Computed values

- orthorhombic BaSn2Bi (Cmcm): r2SCAN+rVV10 elastic constant C44 5.6 GPa, elastic constant C55 26.6 GPa, elastic constant C66 5.0 GPa
- monoclinic CaFeSbO5 (C2/c): r2SCAN+U antiferromagnetic-to-paramagnetic transition temperature 52 K, mean-field ordering temperature 70 K, asymptotic Curie temperature -74 K, magnon bandwidth 7.7 meV, maximum magnon velocity 4.6 km/s, lowest spin-wave speed c_min 2.3 km/s